Simulation summary

FePt4Zn (P4/mmm) ((001) plane strained biaxially by -4.5%, remaining dimensions unchanged) was studied in AM05, where its electronic density of states near the Fermi level (within about 0.2 eV) equals 0.611 states/eV per atom, its spin polarisation in the vicinity of the Fermi level equals -1.18 % and its maximum atom-resolved spin moment equals 2.688 Bohr magnetons.
NiGeO3 (R32) was studied in DFT (PBEsol), where its V/N equals 9.5 Å^3/atom.
S2Zr (Pca21) was studied in DFT (PBEsol), where its min. optical phonon freq. at Γ (imag. as negative) equals 86.03 cm⁻¹.
Cr3ScTi2 (P4/mmm) was studied in PBEsol+SOC (remark: not the ground state), where its electronic density of states near the Fermi level (within about 0.2 eV) equals 1.442 states/eV per atom, its maximum atom-resolved spin moment equals 1.909 Bohr magnetons and its largest orbital moment magnitude on any atom equals 0.017 Bohr magnetons.
Within TASK, Ag2Al2STe3 (P1) (P1 order with 42% unlike pairs) is found to have a hole eff. mass (directional harmonic avg.) of 0.503 m_0.
AlIn2Mn5 (I4/mmm) was studied in MACE-MPA-0 (machine-learned potential) (remark: doubtful: it relaxed to a cell whose proportions differ from the given one's by over 8%), where its c44 equals 89.32 GPa, its VRH Poisson's ratio equals 0.288, its polycrystalline longitudinal sound velocity equals 4.829 km/s, its polycrystalline shear wave velocity equals 2.634 km/s and its Debye temperature derived from elastic moduli equals 354.6 K.
CdTe2Zn (P-4m2) (+3% [110] uniaxial strain, lateral dimensions fixed) was studied in RS-DDH, where its computed band-gap energy equals 1.39 eV.
Ta4Re (I4/m) was studied in PET-OMat-S (machine-learned potential), where its V/N equals 17.5 Å^3/atom.
Zr2SiC (P63/mmc) (+1% biaxial strain in the (0001) plane, other dimensions held) was studied in AM05, where its electronic density of states near the Fermi level (within about 0.2 eV) equals 0.371 states/eV per atom.
Within r2SCAN meta-GGA, LaPPd (P63/mmc) is found to have an electronic density of states near the Fermi level (within about 0.2 eV) of 0.220 states/eV per atom, an isotropic shear modulus μ (Hill approximation) of 47.30 GPa, a VRH-averaged elastic modulus E of 124.0 GPa, a c11 of 196.8 GPa, a c12 of 90.91 GPa and a c13 of 70.46 GPa.
Within MACE-MPA-0 (machine-learned potential), Au2NiSn4 (C2/m) is found to have a V/N of 22.6 Å^3/atom.
CeMgPO (R-3m) was studied in MACE-MPA-0 (machine-learned potential), where its isotropic shear modulus μ (Hill approximation) equals 46.57 GPa, its VRH-averaged elastic modulus E equals 117.0 GPa, its c11 equals 129.1 GPa, its c12 equals 50.21 GPa, its c13 equals 53.25 GPa and its c33 equals 148.7 GPa.
Within LC-ωPBE, Zn3SeTe2 (C222) is found to have a computed band-gap energy of 5.88 eV.
Br3Np (P63/m) ((0001) biaxial strain, ε = +2.4%) was studied in r2SCAN meta-GGA, where its maximum atom-resolved spin moment equals 3.975 Bohr magnetons, its E_strain equals 2.761 meV/atom and its mean in-plane normal stress in the tension-positive convention equals 0.631 GPa.
In5PBi2Sb2 (I-4m2) was studied in r2SCAN meta-GGA, where its V/N equals 34.4 Å^3/atom.
Within r2SCAN meta-GGA, HfZrAg8 (C2/m) is found to have an electronic density of states near the Fermi level (within about 0.2 eV) of 0.421 states/eV per atom.